PBEsol run on MoCrO6 (space group Amm2) finished: hole mass (harmonic mean over directions) = 1.483 m_e
r2SCAN run on delafossite CuRhO2, applied [0001]–[1-100] shear of +1.5% (remark: doubtful) finished: hole mass (harmonic mean over directions) = 2.101 m_e
PBE+D3 run on HgInAlTe4 (space group I-4, #82) finished: hole mass (harmonic mean over directions) = 0.215 m_e
SCAN run on KH2PO3Te (space group Cm, #8) (remark: doubtful) finished: hole mass (harmonic mean over directions) = 1.617 m_e
LDA run on ScGa2AlN4 (space group Pm, #6) finished: hole mass (harmonic mean over directions) = 1.354 m_e
r2SCAN run on ZrPI, 2D form (remark: doubtful) finished: hole mass (harmonic mean over directions) = 0.388 m_e
AM05 run on Li3CuB4C4 (space group P2/m, #10) (remark: doubtful: the gap is so narrow that the bands may be inverted) finished: hole mass (harmonic mean over directions) = 0.373 m_e
LDA run on Sn2Ge2SSe3 (space group Pm, #6) finished: hole mass (harmonic mean over directions) = 0.343 m_e, shear modulus (Hill average) = 24.28 GPa, Young's modulus (Hill average) = 60.56 GPa, Poisson's ratio (Hill average) = 0.247